Simulation summary

PET-MAD-S 1.6 (machine-learned potential) run on B2NP (I-42d) finished: bulk modulus = 238 GPa
rVV10 run on V2Se (P4/nmm), with the lattice vectors of V2Te (remark: without LO-TO splitting) finished: highest phonon wavenumber at q = 0 (without LO–TO splitting) = 309 cm⁻¹